Simulation summary

## interstitial H near the HfSiO4/Si(001) interface, 6.8 Å into the amorphous HfSiO4 from interface 1, the upper (001) face of Si against HfSiO4, bonded to 1 O at charge +1, bonded to 1 Hf at charge -1
r2SCAN results
remark: one site in one model; shallow levels aren't counted
thermodynamically stable charge state with the Fermi level at the Si valence band maximum: 1 e
most stable charge state for a Fermi level at the Si conduction-band edge: -1 e

## a regular Si-Si bond with added N near the interface of Si4O5N2 on Si(001), 0.1 Å into the amorphous Si4O5N2 from interface 2
HISS results
remark: one site in one model; shallow levels aren't counted; the defect moves or rebonds away from this site
thermodynamically stable charge state with the Fermi level at the Si valence band maximum: 1 e
most stable charge state for a Fermi level at the Si conduction-band edge: -1 e

## model 3 of an F-containing O vacancy near the interface of SiO2 on Si(001), 1.8 angstroms inside the SiO2 (amorphous) from interface 1
r2SCAN results
remark: one site in one model; shallow levels aren't counted; its depth differs with its charge
thermodynamically stable charge state with the Fermi level at the Si valence band maximum: 1 e
most stable charge state for a Fermi level at the Si conduction-band edge: 0.00 e

## vacant N site with O introduced at the defect near the boundary between Si3N4 and (001)-oriented Si, 2.1 angstroms inside the Si3N4 (amorphous) from interface 1
r2SCAN results
remark: one site in one model; shallow levels aren't counted; includes a wider rearrangement of the stack; the defect moves or rebonds away from this site
thermodynamically stable charge state with the Fermi level at the Si valence band maximum: 1 e
most stable charge state for a Fermi level at the Si conduction-band edge: -1 e

## H-decorated P_Si near the (001) Si–Al2O3 interface, 3.2 Å below the upper Al2O3/Si(001) interface (interface 1), in the Si
HISS results
remark: one site in one model; shallow levels aren't counted; the passivant doesn't stay bonded at the defect
thermodynamically stable charge state with the Fermi level at the Si valence band maximum: 2 e
most stable charge state for a Fermi level at the Si conduction-band edge: 0.00 e

## an N vacancy with added Cl near the interface of Si2N2O on Si(001), 0.2 Å into the Si from interface 1
HISS results
remark: one site in one model; shallow levels aren't counted
thermodynamically stable charge state with the Fermi level at the Si valence band maximum: 2 e
most stable charge state for a Fermi level at the Si conduction-band edge: 0.00 e

## an O vacancy near the interface of Hf0.5Zr0.5O2/SiO2 on Si(001), 0.1 Å into the amorphous SiO2 from interface 2, the first interface of SiO2 with Hf0.5Zr0.5O2, at a site bonded to 1 Hf + 1 Si + 1 Zr
HSE06 results
remark: one site in one model; shallow levels aren't counted
thermodynamically stable charge state with the Fermi level at the Si valence band maximum: 2 e
most stable charge state for a Fermi level at the Si conduction-band edge: 0.00 e

## V_Si near the interface of ZrO2/SiO2 on Si(001), Si side of interface 1 (upper Si(001) face adjoining SiO2), depth 1.7 Å, site with 4 Si neighbors
r2SCAN results
remark: one site in one model; shallow levels aren't counted; a nearby site is lower; a lower state of another sort isn't counted; the defect moves or rebonds away from this site; includes a wider rearrangement of the stack
thermodynamically stable charge state with the Fermi level at the Si valence band maximum: 1 e
most stable charge state for a Fermi level at the Si conduction-band edge: -1 e